## 0°-aligned WSe2 homobilayer with a lateral offset midway between those of AbA BcB and AbA CaC stacking, compressive normal stress of 8 GPa across the layers, letters run bottom to top, capital letters denote anions
HSE06-D3(BJ) on r2SCAN+rVV10 geometries results
remark: not checked against measurements; sensitive to the layer spacing, which this method didn't relax
energy (enthalpy) relative to AbA BcB stacking: 82.57 meV per unit cell

## Al(CH3)3 on Al-terminated RuAl(100) with 22.3 Ru atoms per nm² preadsorbed, cell cross-section 1.07 nm^2
rev-vdW-DF2 results
remark: the program warned about an electronic state; an adsorbed state may be short-lived; it may split as it lands; the layer is metastable
net Bader charge on the adsorbate: 0.70 e
work function change on adsorption: -0.84 eV
highest harmonic wavenumber of the adsorbate: 3021 cm-1

## InGaZnO4 [P2/m, No. 10], aluminum substitutional on gallium neighboring a nitrogen substitutional on oxygen (Al_{Ga}–N_{O}), Ga and Zn ordered in rows, charge +2, spin 1/2, on the O site with 2 Ga and 2 Zn at a mean 1.99 Å, about Cs symmetry, nucleus: O with 2 Ga at 1.87 to 2.17 Å and 2 Zn at 1.97 to 2.00 Å, 3.29 Å from the atom with the most spin, mean of 2 alike
DD-PBE0 on HSE06 geometries results
isotropic ¹⁷O hyperfine coupling a: -3.13 MHz
axial ¹⁷O hyperfine coupling b (A∥ = a + 2b): -2.32 MHz
quadrupole coupling eQVzz/h of ¹⁷O: -2.57 MHz
net spin on the atom (in its Voronoi cell): 0.012 electrons

## zircon-type ZrSiO4, lithium at an interstitial site (Li_{i})
HSE06 results
remark: a lower state may be missing; this method missed its lab check on levels
zero phonon line (hole capture at charge 0): 5.77 eV
relaxation energy (hole capture at charge 0): 0.89 eV
mean phonon energy (hole capture at charge 0): 92 meV
lower bound on the Huang Rhys factor (hole capture at charge 0): 9.7
classical barrier to nonradiative capture (hole capture at charge 0): 6.73 eV
emission peak if radiative (hole capture at charge 0): 4.89 eV

## isolated neutral Si–Bi atom pair, lowest electronic state found, classical scattering, repulsive part of the potential, vs. center-of-mass energy
scalar-relativistic ωB97M-V results
remark: not checked against measurements
momentum-transfer cross section (at 100 eV): 4.36 Å²
momentum-transfer cross section (at 300 eV): 2.67 Å²
momentum-transfer cross section (at 1000 eV): 1.42 Å²
momentum-transfer cross section (at 3000 eV): 0.707 Å²

## P-4m2 Si3Ge with 7.5×10²⁰ B atoms/cm³ occupying 2.08% of the Si positions, ordered alloy, periodic array of neutral dopants, site beside 4 Si, at the undoped r2SCAN lattice, site symmetry -42m, no spin-orbit coupling
LAK on r2SCAN geometries results
remark: not checked against measurements; another form is close in energy, and other methods may prefer it
Fermi level below the valence band edge: 0.277 eV
Fermi level below the conduction band edge: 1.156 eV

## one Pt atom on free-standing graphene with a divacancy rebuilt as three pentagons and three heptagons
r2SCAN+rVV10 results
remark: not checked against measurements
barrier to pass through the sheet from where it lands: 2.87 eV

## H-covered Si0.5Ge0.5(100)-(2×1) in which both atoms of every dimer carry one H each, reaction Ge-H* + Si2H6 → Ge-SiH3* + SiH4, in-plane cell area 1.22 nm², pressure of the gas 10 Pa
transition-state theory on rev-vdW-DF2//r2SCAN+rVV10 results
remark: this method missed its lab check on sticking probabilities; one random arrangement of the alloy; with estimated vibrations
log10 of the net rate per site in s⁻¹, ignoring competing reactions (150 °C): -19.2
log10 of the net rate per site in s⁻¹, ignoring competing reactions (250 °C): -15.4
log10 of the net rate per site in s⁻¹, ignoring competing reactions (350 °C): -12.7
log10 of the net rate per site in s⁻¹, ignoring competing reactions (450 °C): -10.7

## Al3V [I4/mmm, No. 139], carbon at an interstitial site (C_{i}), Al3Ti-type structure
PBEsol results
remark: not checked against measurements
formation energy relative to that of C's most stable site (extreme Al-rich limit, where a native defect costs no energy): 0.00 eV
formation energy relative to that of C's most stable site (extreme V-rich limit, where a native defect costs no energy): 0.00 eV
formation energy relative to that of C's most stable site (chemical potentials midway between their two extremes): 0.00 eV

## isolated neutral B–I atom pair, lowest-energy state found, with respect to the isolated atoms
scalar-relativistic r2SCAN results
remark: not checked against measurements; the basis may hold a barely bound electron too tightly
interaction energy (0.15 Å apart): 8751.3 eV

## neutral B atom interacting with a second neutral B atom in vacuum, lowest-energy state found, with respect to the isolated atoms
scalar-relativistic PBE0 results
remark: not checked against measurements
interaction energy (0.6 Å apart): 52.07 eV
interaction energy (0.7 Å apart): 34.14 eV
interaction energy (0.8 Å apart): 22.06 eV
interaction energy (0.9 Å apart): 13.49 eV
interaction energy (1 Å apart): 7.525 eV
interaction energy (1.1 Å apart): 2.525 eV

## gaseous Zr(GeH3)Cl3
PBE0-D3(BJ) results
dipole moment: 0.61 D
HOMO energy: -7.68 eV
calculated HOMO-LUMO gap: 4.83 eV
zero-point energy: 68.4 kJ/mol
standard entropy at 298 K: 416 J/(mol K)
harmonic wavenumber of the strongest infrared band: 764 cm-1